First-principles data

adsorbed Si2H6 on tetragonal MoSi2(112) (Si termination, 7.3 O/nm² preadsorbed), 1.24 nm² cell by rev-vdW-DF2 (remark: the surface itself rearranges; the layer rearranges into a lower form than its reference; may include a further rebuilding of the surface) → d_max(Si-H) within the adsorbate 1.55 Å, intramolecular Si–Si bond length of the adsorbed species 2.35 Å
Si3H8 adsorbate on the Ni/Si-terminated NiSi(111) slab with a pre-existing Si adlayer of 2.6 atoms nm⁻², 1.16 nm² cell by rev-vdW-DF2 → d_max(Si-H) within the adsorbate 1.50 Å, intramolecular Si–Si bond length of the adsorbed species 2.35 Å